[r2SCAN+rVV10] Nb2WTa5 intermetallic in Imm2, no. 44: DOS within ~0.2 eV of E_F = 1.151 states/eV per atom
[optB88-vdW] MgPtNiIn intermetallic in F-43m, no. 216, under uniaxial strain of +2% in the [111] direction, other dimensions fixed: DOS within ~0.2 eV of E_F = 0.536 states/eV per atom, average v_F = 6.537 10⁵ m/s, E_strained − E_unstrained = 4.100 meV/atom, tension-positive uniaxial stress = 3.859 GPa
[DFT (r2SCAN)] Sc6CoNi intermetallic in Pmmm, no. 47: DOS within ~0.2 eV of E_F = 0.762 states/eV per atom, spin polarization around the Fermi energy = 46.48 %, largest single-site spin moment (m_max) = 1.276 μB
[DFT (r2SCAN)] PdAuAg2Sn6 intermetallic in P2, no. 3, under uniaxial strain of +1.6% in the [100] direction, other dimensions fixed: DOS within ~0.2 eV of E_F = 0.387 states/eV per atom, E_strained − E_unstrained = 1.565 meV/atom, tension-positive uniaxial stress = 1.384 GPa
[DFT (r2SCAN)] PbIr2S6 in P-31m: DOS within ~0.2 eV of E_F = 1.002 states/eV per atom
[DFT (r2SCAN)] Au2Ag2Ga intermetallic in P4/mbm, no. 127, -2% uniaxial strain parallel to [110]: DOS within ~0.2 eV of E_F = 0.298 states/eV per atom, tension-positive uniaxial stress = -1.515 GPa
[DFT (r2SCAN)] VRhCoNi intermetallic in Pmmm, no. 47 (remark: doubtful): DOS within ~0.2 eV of E_F = 0.455 states/eV per atom, average v_F = 3.560 10⁵ m/s, spin polarization around the Fermi energy = -73.32 %, largest single-site spin moment (m_max) = 1.414 μB
[rev-vdW-DF2] VTe3 in Cmcm: DOS within ~0.2 eV of E_F = 0.532 states/eV per atom
[hybrid DFT (HSE06)] W2Co3PtNi2 intermetallic in Pmm2, no. 25, -0.75% uniaxial strain parallel to [001]: DOS within ~0.2 eV of E_F = 0.438 states/eV per atom, E_strained − E_unstrained = 0.463 meV/atom, tension-positive uniaxial stress = -1.958 GPa
[v2-sregTM] Nb4W5Mo intermetallic in P4/mmm, no. 123: DOS within ~0.2 eV of E_F = 0.512 states/eV per atom
[vdW-DF] SrHg2InBi intermetallic in C2/m, no. 12, biaxially strained by -1% in the (010) plane (remark: doubtful): DOS within ~0.2 eV of E_F = 0.228 states/eV per atom
[hybrid DFT (HSE06)] Hf3IrAu2Al3 intermetallic in P-62m, no. 189, at 12 GPa: DOS within ~0.2 eV of E_F = 0.297 states/eV per atom
[hybrid DFT (HSE06)] calcium yttrium titanium phosphide (CaY2TiP4) in P2/m, no. 10: DOS within ~0.2 eV of E_F = 0.097 states/eV per atom
[DFT (r2SCAN)] MnPt3Ni4 intermetallic in P4/mmm, no. 123, biaxially strained by -1% in the (001) plane (remark: not the ground state): DOS within ~0.2 eV of E_F = 0.796 states/eV per atom, spin polarization around the Fermi energy = -55.42 %, largest single-site spin moment (m_max) = 3.784 μB, element-resolved orbital moment for the most magnetic element = 0.010 μB, E_strained − E_unstrained = 1.630 meV/atom, mean in-plane stress σ_∥ (positive = tensile) = -2.057 GPa
[hybrid DFT (HSE06)] TaMoRuCo4Rh in Amm2, no. 38, under uniaxial strain of +3% in the [100] direction, other dimensions fixed: DOS within ~0.2 eV of E_F = 0.468 states/eV per atom, E_strained − E_unstrained = 18.17 meV/atom, tension-positive uniaxial stress = 15.30 GPa
[DFT (r2SCAN)] cobalt silicide (Co3Si2) in R-3m, no. 166: DOS within ~0.2 eV of E_F = 0.583 states/eV per atom, spin polarization around the Fermi energy = -49.48 %, largest single-site spin moment (m_max) = 0.562 μB